Calculated properties

With GGA-PBEsol, we obtain for Ni3Al (I4/mmm) a θ$_{D}$ from elastic constants of 475.0 K. Experimentally, Ni3Al (Pm-3m) has a Debye temperature of 438 K (single crystal, from elastic constants, from elastic moduli, Leibfried method).
With HSE, we obtain for HfTi2N2 (Immm) a θ$_{D}$ from elastic constants of 613.2 K.
Calculations on delta-AuSn (P6$_{3}$/mmc) with DFT-LDA yield a θ$_{D}$ from elastic constants of 171.9 K.
Calculations on rhombohedral Zn$_{2}$KBO$_{3}$F$_{2}$ (R32) with GGA-PBEsol yield a θ$_{D}$ from elastic constants of 271.8 K.
Calculations on monoclinic ordered HgGa$_{0.5}$Al$_{0.5}$Cl$_{2}$ (Cm) with GGA-PBEsol yield a θ$_{D}$ from elastic constants of 107.6 K.
Calculations on orthorhombic ordered Ga$_{0.75}$Al$_{0.25}$P$_{0.25}$Sb$_{0.75}$ (Pmm2) with PET-MAD-S 1.6 (machine-learned potential) yield a θ$_{D}$ from elastic constants of 292.2 K.
With GGA-PBEsol, we obtain for monoclinic HgMg$_{2}$Se$_{2}$Te (Cm) a θ$_{D}$ from elastic constants of 178.1 K.
With MACE-MPA-0 (machine-learned potential), we obtain for orthorhombic Pt$_{2}$MgSi$_{2}$ (Cmcm) a θ$_{D}$ from elastic constants of 263.3 K.